When Cd$_4$Mg$_3$ZnTe$_8$ (I$\bar{4}$m2) (at 1.5 GPa) is calculated with GGA-PBE, the electron effective mass is 0.11 m0.
We ran GGA-PBEsol on nickel monosulfide (Fm$\bar{3}$m) (-0.5% biaxial strain in the (001) plane) and found that its electronic DOS g(E$_F$) is 0.641 states/eV per atom, its mean Fermi speed is 7.053 10⁵ m/s, its E(ε) − E(0) is 0.736 meV/atom and its mean in-plane normal stress in the tension-positive convention is -1.751 GPa.
We ran r²SCAN on Cu4InBi (P-6m2) (at 12 GPa) and found that its volumetric strain is -10.23 %.
When TlO$_4$Cl (F$\bar{4}$3m) is calculated with revPBE (remark: doubtful), the hole effective mass (harmonic mean over directions) is 3.538 m0.
We ran GFN1-xTB (tight binding) on TiMoSe$_4$ (P$\bar{6}$m2) (remark: doubtful: it relaxed to a cell whose proportions differ from the given one's by over 8%) and found that its atomic volume is 19.8 Å^3/atom.
We ran PBE+U on AgZnCoF6 (P-31c, No. 163) and found that its a-axis length is 5.426 Å and its c-axis lattice parameter is 9.022 Å.
We ran MACE-MPA-0 (machine-learned potential) on MnFe$_2$Pt$_3$Ni$_6$ (Pmm2) (+3.6% biaxial strain in the (100) plane, other dimensions held) and found that its E(ε) − E(0) is 41.39 meV/atom and its mean in-plane normal stress in the tension-positive convention is 13.25 GPa.
We ran DFT-LDA on Mg$_2$ZnO$_3$ (P$\bar{3}$m1) and found that its atomic volume is 9.2 Å^3/atom.
When CdHgSe$_2$ (P3m1) is calculated with GGA-PBEsol, the ρ is 6.859 g cm⁻³, the average nearest-neighbor distance is 2.642 Å, the a-axis length is 4.322 Å, the c-axis lattice parameter is 7.049 Å and the mean bond length between the Se site and its 4 nearest neighbours is 2.646 Å.
When NbWO$_5$ (I4mm) (at 2 GPa) is calculated with GGA-PBE, the volumetric strain is -1.487 %.
We ran PBEsol+D3(BJ) on 3C-aluminum nitride (+0.75% uniaxial strain along [111]) and found that its E(ε) − E(0) is 0.743 meV/atom and its uniaxial tensile stress (negative in compression) is 3.024 GPa.
We ran GGA-PBE on a freestanding sheet of gallium triiodide (remark: without LO-TO splitting) and found that its highest Γ-point phonon frequency is 202 cm⁻¹.
When lithium indium selenide (P3m1) is calculated with PET-MAD-S 1.6 (machine-learned potential), the atomic volume is 26.3 Å^3/atom.
When rhombohedral BiAlO3 (R3c) is calculated with MACE-MPA-0+D3(BJ) (machine-learned potential), the atomic volume is 11.3 Å^3/atom.
When Ga$_3$AlAs$_3$Sb (P3m1) (+1.2% biaxial strain in the (10-10) plane) is calculated with GFN1-xTB (tight binding), the E(ε) − E(0) is 2.283 meV/atom and the mean in-plane normal stress in the tension-positive convention is 1.252 GPa.
When ScMn2 (P63/mmc) (on the lattice of TaMn2) is calculated with GGA-PBEsol, the density of electronic states g(E) within roughly 0.4 eV on either side of the Fermi level is 1.078 states/eV per atom.